First-principles data

We ran PBE0-D3(BJ)/SMD//B3LYP-D4 with no outer waters on the aqueous conversion of [Ce(C10H12N2O8)(H2O)2] (distorted dodecahedral, singlet, ligand bound by 2 amine N and 4 carboxyl O) to [Ce(C10H12N2O8)(H2O)] (pentagonal bipyramidal, singlet, ligand bound by 2 amine N and 4 carboxyl O) (balanced by liquid water; ligand, in any protonation state: ethylenediaminetetraacetate) (remark: not checked against measurements) and found that its Gibbs energy change under standard-state conditions at 25 °C is 9.0 kJ mol⁻¹.
When the aqueous conversion of [VO2(C2H5NO2)2(H2O)]⁺ (trigonal bipyramidal, singlet, ligand bound by 2 carboxyl O, protonated at amine N ×2) to [VO(C2H5NO2)2(OH)2(H2O)]⁺ (octahedral, singlet, ligand bound by 2 carboxyl O, protonated at amine N ×2) (balanced by liquid water; ligand, in any protonation state: glycinate) is calculated with r2SCAN-D4/SMD//B3LYP-D4 with no outer waters (remark: not checked against measurements), the Gibbs energy change under standard-state conditions at 25 °C is -4.4 kJ mol⁻¹.